Simulation summary

Compound, System, Method, Remark, Activation energy of the vacancy hop relative to Hf's own (barrier difference less binding) [eV]
Ru on Hf's site in amorphous Hf41Si11N48, mean over sites, PBEsol on r²SCAN geometries, not checked against measurements; a learned potential made the glass; some hops don't start from their lowest state; the electronic state varies in some hops; sites were chosen for an easy hop of the host's atom, -0.47